Compound  Symmetry  Theory  net magnetization [μ_B/atom]
UAlSi  #191  DFT-PBE  0.00